Simulation summary

Q: What does DFT-LDA give for hexagonal Bi2Ga2Ca (space group P63/mmc)?
A: The electronic density of states near the Fermi level (within about 0.2 eV) is 0.074 states/eV per atom.

Q: What does rSCAN give for tetragonal Hf2N (dihafnium nitride) (space group I41/amd)?
A: The electronic density of states near the Fermi level (within about 0.2 eV) is 0.401 states/eV per atom.

Q: What does HSE06 hybrid DFT give for tetragonal InGaCs2I6 (space group P4/mmm) (on the lattice of Cs2LuInI6)?
A: The electronic density of states near the Fermi level (within about 0.2 eV) is 0.190 states/eV per atom.

Task: estimate the DFT (PBEsol) result for MoSi2-type AlCr2 (at 4 GPa).
Answer: electronic density of states near the Fermi level (within about 0.2 eV) 0.846 states/eV per atom and average electron speed at the Fermi level 2.757 10⁵ m/s

Q: What does r2SCAN meta-GGA give for tetragonal In4CuNi5 (space group P4/mmm)?
A: The electronic density of states near the Fermi level (within about 0.2 eV) is 0.470 states/eV per atom.

Task: estimate the DFT (PBEsol) result for trigonal Cu2Ni3Co (space group P3m1) (+2.4% uniaxial strain along [11-20]).
Answer: electronic density of states near the Fermi level (within about 0.2 eV) 0.995 states/eV per atom, degree of spin polarisation around EF -62.75 %, largest atomic spin magnetic moment 1.676 μB, elastic strain energy 4.445 meV atom⁻¹ and tension-positive uniaxial stress 5.314 GPa

Q: What does MVS give for SmCo3B2 (space group P6/mmm) (remark: doubtful)?
A: The electronic density of states near the Fermi level (within about 0.2 eV) is 1.080 states/eV per atom, the degree of spin polarisation around EF is 66.64 % and the largest atomic spin magnetic moment is 5.312 μB.

Task: estimate the DFT (PBEsol) result for tetragonal Ni4Pd3Mn (space group I4/mmm).
Answer: electronic density of states near the Fermi level (within about 0.2 eV) 1.258 states/eV per atom, degree of spin polarisation around EF -37.22 %, G_Hill 87.73 GPa, Young's modulus (Voigt–Reuss–Hill average) 229.3 GPa, elastic modulus C11 272.5 GPa and elastic modulus C12 158.3 GPa